First-principles data

HSE06 predicts that LiNbO3 (space group R3, no. 146) has an E_f of -2.62 eV per atom. Experiment gives LiNbO3 (hexagonal, R3c) a formation enthalpy of -1365.2 kJ/mol (298 K). r2SCAN gives tetragonal AsFeMn (space group P4/nmm, no. 129) an E_f of -0.29 eV per atom. r2SCAN gives KNaLiP7 (space group Pbca) an E_f of -0.43 eV per atom. r2SCAN+rVV10 predicts that Pb2Y3SbTe8 (space group C2/m) has an E_f of -1.02 eV per atom.